Computed values

ZrGeTe (space group P4/nmm), (100) surface, 7.7 Å film by PBEsol (remark: doubtful: it includes the strain energy of another functional's geometry) -> specific surface energy 1.32 J m⁻²
NbPS (space group Immm), (001) surface, 12.0 Å film by PET-OMAD-S (machine-learned potential) -> specific surface energy 1.42 J m⁻²